Formula	Space group	Theory	Incompressibility [GPa]
Ti2Ge	I4/mcm	HSE06	147